When Cr4Cu3CeO12 (Im-3, no. 204) is calculated with r2SCAN+U, the electric field gradient Vzz at Cu is -11.5 ×10²¹ V/m², the asymmetry parameter η of the Cu EFG tensor is 0.26, the Cu quadrupolar coupling magnitude is 61.0 MHz, the highest-frequency Cu NQR line is 30.8 MHz, the electric field gradient Vzz at Cr is -2.40 ×10²¹ V/m² and the asymmetry parameter η of the Cr EFG tensor is 0.12.

We ran r2SCAN+rVV10 on YLa5Te6 (C2/m, no. 12) and found that its electric field gradient Vzz at Y is 0.55 ×10²¹ V/m² and its asymmetry parameter η of the Y EFG tensor is 0.15.

When Sn4PtCo (P4/mmm, no. 123) is calculated with r²SCAN, the electric field gradient Vzz at Co is -0.80 ×10²¹ V/m², the asymmetry parameter η of the Co EFG tensor is 0.00, the Co quadrupolar coupling magnitude is 8.13 MHz, the highest-frequency Co NQR line is 1.74 MHz, the electric field gradient Vzz at Sn is -6.43 ×10²¹ V/m² and the asymmetry parameter η of the Sn EFG tensor is 0.92.

We ran r²SCAN on ScAl(BO3)2 (R-3) and found that its electric field gradient Vzz at Sc is -2.66 ×10²¹ V/m², its asymmetry parameter η of the Sc EFG tensor is 0.00, its Sc quadrupolar coupling magnitude is 14.2 MHz, its highest-frequency Sc NQR line is 3.04 MHz, its electric field gradient Vzz at Al is -0.32 ×10²¹ V/m² and its asymmetry parameter η of the Al EFG tensor is 0.00.

We ran r²SCAN on Sr4SnN4 (P-1) and found that its electric field gradient Vzz at Sn is -4.57 ×10²¹ V/m² and its asymmetry parameter η of the Sn EFG tensor is 0.46.

When In2CoSc (Cmcm, no. 63) is calculated with r²SCAN, the electric field gradient Vzz at Sc is 3.34 ×10²¹ V/m², the asymmetry parameter η of the Sc EFG tensor is 0.17, the Sc quadrupolar coupling magnitude is 17.8 MHz, the highest-frequency Sc NQR line is 3.79 MHz, the electric field gradient Vzz at Co is 4.66 ×10²¹ V/m² and the asymmetry parameter η of the Co EFG tensor is 0.36.

When 6H-perovskite Ru2YbBa3O9 is calculated with r²SCAN, the electric field gradient Vzz at Ru is -8.76 ×10²¹ V/m², the asymmetry parameter η of the Ru EFG tensor is 0.00, the Ru quadrupolar coupling magnitude is 97.4 MHz and the highest-frequency Ru NQR line is 29.2 MHz.

We ran r2SCAN+rVV10 on ThAu2K2Se4 (C2/m, no. 12) and found that its electric field gradient Vzz at K is -0.47 ×10²¹ V/m², its asymmetry parameter η of the K EFG tensor is 0.35, its K quadrupolar coupling magnitude is 0.686 MHz, its highest-frequency K NQR line is 0.350 MHz, its electric field gradient Vzz at Th is 15.8 ×10²¹ V/m² and its asymmetry parameter η of the Th EFG tensor is 0.69.

When MgCuRbSe2 (Cmme, no. 67) is calculated with r2SCAN+rVV10, the electric field gradient Vzz at Rb is 1.52 ×10²¹ V/m², the asymmetry parameter η of the Rb EFG tensor is 0.14, the Rb quadrupolar coupling magnitude is 4.91 MHz, the highest-frequency Rb NQR line is 2.46 MHz, the electric field gradient Vzz at Cu is -9.77 ×10²¹ V/m² and the asymmetry parameter η of the Cu EFG tensor is 0.39.

When SnIn3Sr3 (C2/m, no. 12) is calculated with r²SCAN, the electric field gradient Vzz at Sn is -4.41 ×10²¹ V/m² and the asymmetry parameter η of the Sn EFG tensor is 0.23.

We ran r2SCAN+rVV10 on K3PaTe8 (I-42m) and found that its electric field gradient Vzz at Pa is -10.3 ×10²¹ V/m² and its asymmetry parameter η of the Pa EFG tensor is 0.00.

When Sr2NiO4 (Fd-3m) is calculated with r2SCAN+U, the electric field gradient Vzz at Sr is 13.9 ×10²¹ V/m², the asymmetry parameter η of the Sr EFG tensor is 0.00, the Sr quadrupolar coupling magnitude is 103 MHz, the highest-frequency Sr NQR line is 17.1 MHz, the electric field gradient Vzz at Ni is 0.00 ×10²¹ V/m² and the electric field gradient Vzz at O is 4.96 ×10²¹ V/m².

We ran r2SCAN+rVV10 on NaP15 (P-1) and found that its electric field gradient Vzz at Na is 1.00 ×10²¹ V/m², its asymmetry parameter η of the Na EFG tensor is 0.82, its Na quadrupolar coupling magnitude is 2.50 MHz and its highest-frequency Na NQR line is 1.38 MHz.

When In3MnO6 (R-3, no. 148) is calculated with r2SCAN+U, the electric field gradient Vzz at In is 6.92 ×10²¹ V/m², the asymmetry parameter η of the In EFG tensor is 0.86, the In quadrupolar coupling magnitude is 129 MHz and the highest-frequency In NQR line is 20.2 MHz.

When Au2Cs3F (Cmcm, no. 63) is calculated with r²SCAN, the electric field gradient Vzz at F is 0.163 ×10²¹ V/m² and the asymmetry parameter η of the F EFG tensor is 0.86.

When AlAgI4 (I-4, no. 82) is calculated with r2SCAN+rVV10, the electric field gradient Vzz at Ag is 0.48 ×10²¹ V/m², the asymmetry parameter η of the Ag EFG tensor is 0.00, the electric field gradient Vzz at Al is 0.30 ×10²¹ V/m², the asymmetry parameter η of the Al EFG tensor is 0.00, the Al quadrupolar coupling magnitude is 1.07 MHz and the highest-frequency Al NQR line is 0.320 MHz.